1T-HfSe2 (P-3m1)
functional: PBE+D3(BJ)
volume: 24.2 Å³ per atom

2H-SiC (P63mc), started as wurtzite
functional: Vashishta (force field)
shear modulus (Hill average): 126.1 GPa
Young's modulus (Hill average): 321.2 GPa
experimental value: SiC (hexagonal (α), P63mc): shear modulus 168.3 GPa (293 K); SiC (α, P63mc): Young's modulus 414 GPa (ceramic)

PbSnS2 (#156)
functional: LDA
calculated smallest direct gap: 0.575 eV

Sc3In2N5 (#166), +2.4% biaxial strain in the (0001) plane
functional: PET-OMAD-S (machine-learned potential)
energy relative to the unstrained cell: 17.04 meV/atom
mean in-plane stress, positive in tension: 9.424 GPa

Al2NP (#156), +1% biaxial strain in the (0001) plane
functional: PET-OMat-S (machine-learned potential)
energy relative to the unstrained cell: 1.834 meV/atom
mean in-plane stress, positive in tension: 1.981 GPa

ScGe2SbTe5 (#156), at 2 GPa
functional: rev-vdW-DF2
calculated band gap: 0.28 eV

HfTiO4 (#119), at 10 GPa
functional: GW (G0W0@PBE)
calculated band gap: 4.01 eV
experimental value: HfTiO4 (orthorhombic, Pbcn): optical gap 3.42 eV (film, as deposited, indirect allowed transition, XPS Hf:Ti 0.48:0.52, optical absorption)

Fe2Co5Cu3 (#156)
functional: EAM (force field)
lowest optical phonon at the zone centre (negative if imaginary): 35.75 cm⁻¹

HfMoN2 (#174), +2% uniaxial strain along [0001]
functional: r2SCAN
calculated band gap: 0.00 eV

CuAu-ordered GaAlN2 (#115)
functional: GW (G0W0@PBE)
calculated smallest direct gap: 4.322 eV

SnGeSb4Te8 (#10), -1.5% uniaxial strain along [100]
functional: LDA
remark: doubtful: the gap is so narrow that the bands may be crossed or inverted
calculated band gap: 0.14 eV

CdHgSSe (#156), -1.5% uniaxial strain along [11-20]
functional: PBE
lattice constant a: 4.321 Å
lattice constant c: 7.078 Å
density: 6.223 g/cm³
mean distance to the nearest neighbour: 2.616 Å
shortest distance from Se to its first shell of neighbours: 2.679 Å
longest distance from Se to its first shell of neighbours: 2.700 Å

BaNaZn2Ge2 (#187)
functional: MACE-MPA-0 (machine-learned potential)
remark: doubtful: it relaxed to a cell whose proportions differ from the given one's by over 8%
lowest optical phonon at the zone centre (negative if imaginary): 66.24 cm⁻¹

PbSnSTe (#25), +3% biaxial strain in the (001) plane, other dimensions held
functional: r2SCAN
mean distance to the nearest neighbour: 2.978 Å
shortest distance from Pb to its first shell of neighbours: 3.213 Å
longest distance from Pb to its first shell of neighbours: 3.238 Å

GaAlSb2 (R3m)
functional: r2SCAN
electron effective mass: 0.05 electron masses

RhCuAl (P3m1), at 9 GPa
functional: PET-OMat-S (machine-learned potential)
volume: 13.0 Å³ per atom

YGa4N5 (#12)
functional: r2SCAN
mean distance from the Ga site to its 6 nearest neighbours: 2.164 Å

Y4As2Se3 (#187)
functional: PET-MAD-S 1.6+D3(BJ) (machine-learned potential)
remark: without LO-TO splitting
highest zone-center phonon: 246 cm⁻¹

WMoSe3Te (#156), -1% biaxial strain in the (0001) plane
functional: PET-MAD-S 1.6+D3(BJ) (machine-learned potential)
volume: 21.5 Å³ per atom

Ga2ScInO6 (#146), -1% biaxial strain in the (0001) plane
functional: HSE06
calculated band gap: 4.64 eV

HfTiSSe3 (P3m1), -0.75% uniaxial strain along [11-20]
functional: PBE+D3(BJ)
lattice constant a: 3.575 Å
lattice constant c: 11.80 Å
density: 6.327 g/cm³
mean distance to the nearest neighbour: 2.558 Å
shortest distance from Hf to its first shell of neighbours: 2.516 Å
longest distance from Hf to its first shell of neighbours: 2.655 Å

Ti4PtNi3Si4 (#6), +2.4% biaxial strain in the (001) plane, other dimensions held
functional: r2SCAN
remark: doubtful: the average over energy may be far from the value at the Fermi level itself, and can even change the other way
density of states within about 0.4 eV of the Fermi level: 0.501 states/eV per atom

B6P (#166), at 1.5 GPa
functional: r2SCAN
calculated band gap: 2.69 eV
experimental value: B6P (rhombohedral, R-3m) at ambient pressure: band gap 3.4 eV (298 K, indirect)

TaWGe2Si2 (#12), +2% biaxial strain in the (010) plane
functional: PBEsol
calculated band gap: 0.00 eV

Sr2NbTiO6 (#123)
functional: PBE
volume: 12.8 Å³ per atom

TiSiC2 (#156), +2.4% biaxial strain in the (0001) plane
functional: LDA
volume: 11.3 Å³ per atom

Hf2ZrTi3H6 (Pm), +1.2% uniaxial strain along [001]
functional: PBE
volume: 11.5 Å³ per atom

Gd9W4Sb (#194)
functional: PBE+U
formation energy: 0.09 eV per atom

Ni2AuSn (#225)
functional: PBE
density of states at the Fermi level: 0.553 states/eV per atom
mean Fermi velocity: 6.520 10⁵ m/s
shear modulus (Hill average): 26.10 GPa
Young's modulus (Hill average): 73.94 GPa
elastic constant C11: 155.6 GPa
elastic constant C12: 143.4 GPa

ZrTiP2Br2, 2D slab
functional: HSE06
calculated band gap: 0.00 eV

ZrTa2 (I4/mmm), +3% uniaxial strain along [001]
functional: EAM (force field)
energy relative to the unstrained cell: 6.125 meV/atom
uniaxial stress, positive in tension: 3.351 GPa

Nb2SiC (#123), -2% biaxial strain in the (001) plane
functional: MACE-MPA-0 (machine-learned potential)
energy relative to the unstrained cell: 19.99 meV/atom
mean in-plane stress, positive in tension: -12.18 GPa